crystal & case & functional & ground-state Bader charge of Hf [e] & Bader charge difference Δq of Hf (defective minus pristine crystal) [e] \\
\hline
m-hafnia & mercury-for-hafnium substitution, charge -2, atom: Hf with 7 O at 1.95 to 2.32 Å, 3.9 Å from the defect & r2SCAN meta-GGA & 2.62 & -0.03 \\